compound & space group & system & method & remark & result \\
\hline
isolated Re atom on defective free-standing ML 1T-ZrS$_{2}$ (one V_S, upper S sublayer) & - & - & r2SCAN+rVV10 & not checked against measurements; a trap on the path costs more to leave & E$_{a}$ for penetration of the sheet from above, from the landing site 1.30 eV; E$_{b}$(bottom→top) through the sheet, referenced to the landing site 2.16 eV \\
WSi$_{2}$ & #139 & Be diffusion via vacancies, at a Si lattice site with a paired Si vacancy, rich limits bounded by the pure elements or by spontaneously forming vacancies, no competing compounds included & optB86b-vdW on r2SCAN geometries & the same calculation in r2SCAN missed its lab check; may not be converged with the cell's size; diffusion in real samples may be far faster & W-rich activation energy for diffusion via equilibrium vacancies 2.47 eV; Si-rich activation energy for diffusion via equilibrium vacancies 2.93 eV \\
wurtzite AlN & #186 & Si$_\text{Al}$–Ti$_\text{Al}$ pair, charge +1, spin 1/2, about C1 symmetry, nucleus: Si with 4 N at 1.75 to 1.78 Å, part of the defect, 3.19 Å from the atom with the most spin & r2SCAN on HSE06 geometries & - & Voronoi spin population of the atom 0.009 electrons \\
non-crystalline In–Ga–Zn oxide with [In]:[Ga]:[Zn] = 1:4:1 & - & O atom (bonded to 1 In and 2 Ga; 3.38 Å from the defect) at an O vacancy (charge +2; the missing O was bonded to 3 Ga; nearest metals Ga at 1.7 Å, Ga at 2.3 Å, Ga at 2.3 Å, Ga at 3.4 Å and Ga at 3.6 Å) & r2SCAN & not checked against measurements; a learned potential made the glass; without the cell's charged background, about 0.2 eV higher per unit of positive charge; with the core hole its sign may differ & initial-state contribution to the O 1s binding energy shift from the average over O atoms in the defect-free film 0.27 eV; initial-state chemical shift of the O 1s XPS binding energy from the same atom's defect-free value 0.21 eV \\
Al$_{3}$Sc & #221 & randomly located boron interstitial defects (B_i), 12.0 defects per 100 lattice sites & PBEsol & - & root-mean-square displacement of atoms from their ideal lattice positions 0.16 Å; peak principal strain w.r.t. the perfect crystal of equal volume, any cell, error up to 2 percentage points 1.3 %; average CN (interstitial–Al) 4; average CN (interstitial–Sc) 2 \\
HfZrO$_{4}$ & #7 & Al$_\text{Zr}$–H$_\text{i}$ pair, polar orthorhombic phase, Hf and Zr in alternate (001) planes, charge +1, spin 1/2, about C1 symmetry, nucleus: O with 1 H at 0.98 Å, 1 Al at 1.93 Å, 1 Hf at 2.37 Å and 1 Zr at 2.61 Å, 2.76 Å from the atom with the most spin & HSE06 & a lower, rearranged state exists & p-projected spin magnetization within the atom's PAW sphere 0.016 electrons \\
Rh(C2H4)2(acac) adsorbed on Rh(100) & - & acac: acetylacetonate & rev-vdW-DF2 & - & ZPE change on adsorption -0.11 eV; q$_{Bader}$(ads) -0.43 e; work function change upon adsorption at one adsorbate per 1.82 nm² -0.91 eV; largest harmonic frequency of the adsorbed species 3118 cm^-1 \\
one H atom on free-standing graphene with a 21.8° tilt boundary of pentagons and heptagons & - & - & r2SCAN+rVV10 & r2SCAN+rVV10 missed the one such barrier measured; bonds of the sheet break open; the atom probably desorbs more easily than it passes & permeation barrier across the sheet relative to the landing site 2.98 eV \\
unmodified iridium (111) & - & ordered monolayer of the phosphonic acid C18H39O3P (R-PO(OH)2 → RPO3* + H2, R = octadecyl), grafting density 5.24 molecules/nm², 1 per simulation cell & rev-vdW-DF2 & this kind of calculation missed its lab check; such tilts were far too large & inclination of the molecular tails to the surface normal 16 degrees \\
H out-diffusion at the Ru(10-10) surface & - & adsorbate density 10.1 H nm⁻² (7/cell), subsurface-to-surface path of the weakest-bound atom between its lowest-energy sites, initial depth up to 2.15 Å, remaining adsorbates on the surface & RPBE on rescaled rev-vdW-DF2 geometries & not checked against measurements & E$_{a}$ (overall, without ZPE) 0.14 eV \\
diamond cubic Si & #227 & Pt$_\text{Si}$–Li$_\text{i}$ pair, charge 0, spin 1/2, about C1 symmetry, nucleus: Pt with 4 Si at 2.34 to 2.36 Å and 1 Li at 2.50 Å, part of the defect and with the most spin & HSE06 & transition-metal guests' couplings missed their lab check; the ground state is unsure; the orbital term is left out, and may be large & axial component (A$_{∥}$ − A$_{iso}$)/2 of the ¹⁹⁵Pt hyperfine tensor 265 MHz \\
FeAl & Pm-3m & in tension along [100], other stresses relaxed & r2SCAN & a lower, probably false magnetic state was set aside; run without spin, though a magnetic state lies lower at the highest stress; past the first instability in r2SCAN & ΔV/V$_{0}$ at 7.5% tensile strain 2.6 %; ΔV/V$_{0}$ at 10% tensile strain 3.6 %; ΔV/V$_{0}$ at 12.5% tensile strain 4.5 %; ΔV/V$_{0}$ at 15% tensile strain 5.5 %; ΔV/V$_{0}$ at 17.5% tensile strain 6.4 %; ΔV/V$_{0}$ at 20% tensile strain 6.7 % \\
orthorhombic Sb$_{2}$Se$_{3}$ & - & Cl$_\text{Se}$, 4c site, 3-fold coordinated by antimony, average site–Sb distance 2.76 Å & r2SCAN+rVV10 & - & nearest-neighbor Cl-Sb distance (charge state +1) 2.77 Å; Cl off-site displacement, q = +1 0.15 Å; nearest-neighbor Cl-Sb distance (charge state -1) 2.71 Å; Cl off-site displacement, q = -1 0.14 Å \\
saddle-point configuration for an inward H hop at the Al-terminated NiAl(100) surface & - & weakest-bound H_ads of 7 per cell (10.6 atoms nm⁻²), between its minimum-energy sites on the surface and in the first 2.15 Å below, coadsorbates staying on the surface & rev-vdW-DF2 & - & lower of the two H vibrational frequencies perpendicular to the path (host atoms fixed) 1416 cm^-1; vibrational wavenumber of H in the frozen host (upper of two modes normal to the path) 1485 cm^-1 \\
non-crystalline In–Ga–Zn oxide with [In]:[Ga]:[Zn] = 3:2:1 & - & O atom (bonded to 1 In and 2 Ga; 1.69 Å from the defect) at interstitial H (charge +1; as a hydroxyl; nearest metals Ga at 2.5 Å, In at 2.6 Å, Ga at 2.6 Å, In at 2.7 Å and In at 2.8 Å) & LAK on r2SCAN geometries & such values missed their lab check; a learned potential made the glass & oxygen-17 quadrupolar coupling C_Q 3.71 MHz \\
m-ZrO$_{2}$ & - & W$_\text{Zr}$, charge 0, spin 1, about C1 symmetry, nucleus: Zr with 7 O at 2.06 to 2.26 Å, 3.45 Å from the atom with the most spin & PBEsol on HSE06 geometries & hardly checked against measurements for such a metal; the isotropic part lacks core polarization & ⁹¹Zr dipolar hyperfine term T (A∥ = a$_{iso}$ + 2T) -0.39 MHz \\